Simulation summary

compound; space group; system; method; remark; result; measured
FeOCl; -; nanosheet; PW91; -; workfunction 6.41 eV; -
InAu₄Y; #216; -; LDA; doubtful; near-Fermi-level density of states (DOS, window half-width ≈ 0.2 eV) 0.160 states/eV per atom; -
Al3InN4; P-43m; -; GGA-PBE; -; calculated minimum direct band gap 2.381 eV; -
TiO₂; #62; (001) biaxial strain, ε_∥ = +3%, ε_⊥ = 0; LDA; doubtful; m_h* (harmonic average over directions) 1.976 m0; unstrained TiO2 (anatase, I41/amd): hole mass = 0.8 m_e
TiN; -; P = 3 GPa; LDA; -; "D(E_F) 0.390 states/eV per atom; average electron speed at the Fermi level 7.580 10⁵ m/s"; -
Bi₂Se₂Te; -; nanosheet; r²SCAN; doubtful; conduction band minimum below the vacuum level 5.03 eV; -
SnGe₃; #160; +1.5% shear, axes [0001] and [11̄00]; GGA-PBE; -; "near-Fermi-level density of states (DOS, window half-width ≈ 0.2 eV) 0.080 states/eV per atom; elastic strain energy 0.579 meV atom⁻¹; τ_shear 0.453 GPa"; -
Hf2S3Se; -; sheet; GGA-PBE; -; lowest zone-centre optic mode frequency (negative when imaginary) 51.94 cm-1; -
Al2AsP; R-3m; -; GGA-PBE; without LO-TO splitting; highest phonon wavenumber at q = 0 (without LO–TO splitting) 317 cm-1; -
NbReS4; -; sheet; GGA-PBEsol; -; ionization potential 5.83 eV; -
Fe4PtPdNi2; Pmm2; -4.5% biaxial strain in the (100) plane, other dimensions held; GGA-PBEsol; -; "avg. NN distance r_NN 2.462 Å; shortest Ni–neighbor distance in the first coordination shell 2.445 Å; largest Ni–ligand distance in the first coordination shell 2.530 Å"; -
GaIn₂YO₆; #146; -; GGA-PBE; -; "m_h* (harmonic average over directions) 1.933 m0; Hill-averaged shear modulus G_H 57.87 GPa; Young's modulus (Voigt–Reuss–Hill average) 153.5 GPa; C11 259.1 GPa; C12 137.8 GPa"; -
Cr₂WMoPb₄O₁₂; #139; -; HSEsol; "not the ground state; doubtful"; calculated band gap 0.00 eV; -
TiSeTe; -; sheet; r²SCAN; -; "avg. NN distance r_NN 2.624 Å; vertical distance between the top and bottom atoms 3.205 Å; lattice parameter along the a axis 3.680 Å; average Ti-site bond length (6 nearest neighbors) 2.667 Å"; -
Sc₂CdO₄; #160; -; GGA-PBEsol; -; formation energy -2.81 eV atom⁻¹; -
SiSn; #186; P = 8 GPa; GGA-PBEsol; -; calculated band gap 0.33 eV; -
TaNbSb2; Imm2; -; r²SCAN; doubtful: it includes the strain energy of another functional's geometry; formation energy -0.12 eV atom⁻¹; -
VS₂; -; nanosheet, uniaxially strained in-plane by +0.75%, normal to a shortest lattice vector; GGA-PBEsol; without LO-TO splitting; highest phonon wavenumber at q = 0 (without LO–TO splitting) 451 cm-1; -
In₃Mg; #221; -; PET-OMAD-S (machine-learned potential); -; formation energy -0.06 eV atom⁻¹; -
SnSi₂; #8; [100] axis strained uniaxially by +3.6%; GGA-PBEsol; -; "elastic strain energy 9.920 meV atom⁻¹; uniaxial stress (tension positive) 3.614 GPa"; -
TcN; #221; P = 3 GPa; LAK; -; mean atomic volume 11.1 Å³/atom; -
TaNbSe3; P21/m; -; LDA; -; calculated band gap 0.00 eV; -
NbTa; Cmmm; -; MACE-MPA-0 (machine-learned potential); -; formation energy -0.01 eV atom⁻¹; -
AlIn₃N₂As₂; #35; -; GGA-PBE; -; mean atomic volume 20.4 Å³/atom; -